DFT results

PBEsol gives CaSb₂Zn₂ (space group P3̄m1) (ε_biax = +1% in the (0001) plane) a strain-induced change in total energy of 1.580 meV atom⁻¹ and an average of the two in-plane principal stresses (tension taken as positive) of 1.026 GPa.
LDA predicts that ZnO (space group F-43m) (+3% biaxial strain in the (111) plane) has a strain-induced change in total energy of 16.26 meV atom⁻¹ and an average of the two in-plane principal stresses (tension taken as positive) of 7.491 GPa.
PET-OMAD-S (machine-learned potential) predicts that magnesium aluminum oxide spinel (uniaxial strain ∥ [001]: -1%) has a strain-induced change in total energy of 0.471 meV atom⁻¹ and a σ (uniaxial, tension positive) of -1.542 GPa.
PET-OMat-S (machine-learned potential) predicts that α-alane (aluminium hydride) (ε_biax = +1.5% in the (0001) plane) has a strain-induced change in total energy of 0.508 meV atom⁻¹ and an average of the two in-plane principal stresses (tension taken as positive) of 0.506 GPa.
PET-MAD-S 1.6 (machine-learned potential) gives A-lanthanum(III) oxide (uniaxial strain ∥ [112̄0]: +1%) a strain-induced change in total energy of 0.227 meV atom⁻¹ and a σ (uniaxial, tension positive) of 0.526 GPa.
MACE-MPA-0+D3(BJ) (machine-learned potential) predicts that HSeY (space group P6̄m2) (uniaxial strain ∥ [112̄0]: +1.6%) has a strain-induced change in total energy of 2.076 meV atom⁻¹ and a σ (uniaxial, tension positive) of 2.504 GPa.
GFN1-xTB (tight binding) predicts that SiGe (space group Pmma) (-0.5% biaxial strain in the (001) plane) has a strain-induced change in total energy of 0.432 meV atom⁻¹ and an average of the two in-plane principal stresses (tension taken as positive) of -0.595 GPa.
PET-OMat-S (machine-learned potential) gives wurtzite ZnS (space group P63mc) (-3% uniaxial strain along [0001]) a strain-induced change in total energy of 7.119 meV atom⁻¹ and a σ (uniaxial, tension positive) of -3.637 GPa.
LDA gives boron nitride (BN) (space group P6̄m2) (ε_biax = -1% in the (0001) plane) a strain-induced change in total energy of 6.302 meV atom⁻¹ and an average of the two in-plane principal stresses (tension taken as positive) of -11.95 GPa.
TPSS gives indium(III) nitride (InN) (ε_biax = +4.5% in the (0001) plane) a strain-induced change in total energy of 40.59 meV atom⁻¹ and an average of the two in-plane principal stresses (tension taken as positive) of 8.804 GPa.
vdW-DF-C09 predicts that Al₂NP (space group R3m) (biaxially strained by -2.4% in the (0001) plane, cell otherwise fixed) has a strain-induced change in total energy of 13.58 meV atom⁻¹ and an average of the two in-plane principal stresses (tension taken as positive) of -6.399 GPa.
PET-MAD-S 1.6 (machine-learned potential) gives anatase TiO2 (space group I41/amd) (+1.5% biaxial strain in the (110) plane) a strain-induced change in total energy of 3.242 meV atom⁻¹ and an average of the two in-plane principal stresses (tension taken as positive) of 3.095 GPa.
PBEsol gives cristobalite-type boron orthophosphate (space group I4̄) (ε_biax = +3% in the (100) plane) a strain-induced change in total energy of 11.04 meV atom⁻¹ and an average of the two in-plane principal stresses (tension taken as positive) of 5.530 GPa.
PET-MAD-S 1.6 (machine-learned potential) predicts that 3C-carborundum (space group F4̄3m) (uniaxial strain ∥ [110]: -2%) has a strain-induced change in total energy of 5.755 meV atom⁻¹ and a σ (uniaxial, tension positive) of -8.936 GPa.
LDA gives AlBN₂ (space group Cm) (ε_biax = +0.5% in the (001) plane) a strain-induced change in total energy of 0.677 meV atom⁻¹ and an average of the two in-plane principal stresses (tension taken as positive) of 2.671 GPa.
MACE-MPA-0 (machine-learned potential) gives wurtzite beryllia (ε_biax = -0.5% in the (0001) plane) a strain-induced change in total energy of 0.527 meV atom⁻¹ and an average of the two in-plane principal stresses (tension taken as positive) of -2.417 GPa.
r²SCAN gives indium(II) telluride (InTe) (space group Fm3̄m) (ε_biax = -3% in the (111) plane) (remark: doubtful) a strain-induced change in total energy of 11.92 meV atom⁻¹.
PBE gives AlBP₂ (space group P4̄m2) (ε_biax = -0.75% in the (110) plane) a strain-induced change in total energy of 1.215 meV atom⁻¹ and an average of the two in-plane principal stresses (tension taken as positive) of -1.596 GPa.
r²SCAN predicts that Al₂GaNP₂ (space group P3m1) (ε_biax = -0.75% in the (0001) plane) has a strain-induced change in total energy of 1.405 meV atom⁻¹ and an average of the two in-plane principal stresses (tension taken as positive) of -1.728 GPa.
PET-OMat-S (machine-learned potential) predicts that Li2CuSb (space group F-43m) (+1% uniaxial strain along [111]) has a strain-induced change in total energy of 0.573 meV atom⁻¹ and a σ (uniaxial, tension positive) of 1.128 GPa.
MACE-MPA-0 (machine-learned potential) predicts that diamond-cubic Ge (space group Fd-3m) (+1.5% biaxial strain in the (001) plane, other dimensions held) has a strain-induced change in total energy of 5.271 meV atom⁻¹ and an average of the two in-plane principal stresses (tension taken as positive) of 2.311 GPa.
CHGNet 0.3.0 (machine-learned potential) gives zinc-blende InP (space group F-43m) (+3% uniaxial strain along [001]) a strain-induced change in total energy of 1.618 meV atom⁻¹ and a σ (uniaxial, tension positive) of 0.522 GPa.
PET-MAD-S 1.6 (machine-learned potential) predicts that cubic perovskite potassium tantalum oxide (ε_biax = -0.75% in the (001) plane) has a strain-induced change in total energy of 2.035 meV atom⁻¹ and an average of the two in-plane principal stresses (tension taken as positive) of -3.447 GPa.
PET-OMat-S+D3(BJ) (machine-learned potential) predicts that zinc blende cadmium(II) sulfide (space group F4̄3m) (+3.6% [111] uniaxial strain, lateral dimensions fixed) has a strain-induced change in total energy of 9.308 meV atom⁻¹ and a σ (uniaxial, tension positive) of 3.215 GPa.
r²SCAN gives GeSi₂Sn (space group P4̄m2) (ε_biax = +2% in the (001) plane) a strain-induced change in total energy of 7.495 meV atom⁻¹ and an average of the two in-plane principal stresses (tension taken as positive) of 2.473 GPa.
PET-MAD-S 1.6 (machine-learned potential) gives marcasite-type RuAs2 (space group Pnnm) (+2% biaxial strain in the (001) plane) a strain-induced change in total energy of 15.23 meV atom⁻¹ and an average of the two in-plane principal stresses (tension taken as positive) of 6.890 GPa.
LDA gives MgO₂Zn (space group R3̄m) (uniaxial strain ∥ [11̄00]: -0.8%) a strain-induced change in total energy of 0.532 meV atom⁻¹ and a σ (uniaxial, tension positive) of -2.342 GPa.
r²SCAN+rVV10 predicts that 1T-tin(IV) sulfide (biaxially strained by +1.5% in the (0001) plane, cell otherwise fixed) has a strain-induced change in total energy of 5.381 meV atom⁻¹ and an average of the two in-plane principal stresses (tension taken as positive) of 2.440 GPa.
PBEsol gives titanium orthosilicate (TiSiO₄) (space group I4̄m2) (+2.4% [110] uniaxial strain, lateral dimensions fixed) a strain-induced change in total energy of 5.579 meV atom⁻¹ and a σ (uniaxial, tension positive) of 7.750 GPa.
r²SCAN gives zinc-blende GaSb (space group F-43m) (-3.6% biaxial strain in the (001) plane, other dimensions held) a strain-induced change in total energy of 31.14 meV atom⁻¹ and an average of the two in-plane principal stresses (tension taken as positive) of -5.292 GPa.
PET-OMat-S (machine-learned potential) predicts that Cu (space group Fm-3m) (+2% uniaxial strain along [111]) has a strain-induced change in total energy of 2.765 meV atom⁻¹ and a σ (uniaxial, tension positive) of 3.696 GPa.
PBEsol gives layered LiCoO2 (space group R-3m) (+1.2% biaxial strain in the (0001) plane) a strain-induced change in total energy of 2.755 meV atom⁻¹ and an average of the two in-plane principal stresses (tension taken as positive) of 5.021 GPa.